Simulation summary

Formula & System & Functional & Remark & Mo-O bond distance [Å] & Mo-Cl bond length (min) [Å] & Maximum Mo–Cl bond length [Å] & Shortest Mo–O bond length to the surface [Å] & Maximum Mo–O bond distance to the substrate [Å] & Height relative to the topmost heavy atom of the surface before adsorption [Å] \\
\hline
(101) surface of α-cristobalite SiO$_2$ with a single-silanol density of 4.9 nm⁻² & Mo atom (in C3H7Cl3MoO; bonded to O and 3 Cl, and to 2 O of the surface) of the adsorbed product of the step O-MoCl4* + iPrOH → O-MoCl3(OiPr)* + HCl (earlier: MoCl5 binds at O-H and loses Cl as HCl), adsorbed at an areal density of 0.61/nm² & r²SCAN+rVV10 & the product may have lower forms & 1.80 & 2.26 & 2.43 & 1.88 & 2.34 & 1.3 \\